Calculated properties

Hf₃Sc (P6₃/mmc, #194); r2SCAN; frequency of the highest optical mode at q = 0 neglecting LO–TO splitting 208 cm-1; lowest optic-mode frequency ω_opt,min 78 cm-1; frequency ω for in-phase motion of scandium and its periodic copies 193 cm-1
Hf₅ScSi₄ (P4/m, #83); r2SCAN; frequency of the highest optical mode at q = 0 neglecting LO–TO splitting 408 cm-1; lowest optic-mode frequency ω_opt,min 109 cm-1; frequency ω for in-phase motion of scandium and its periodic copies 230 cm-1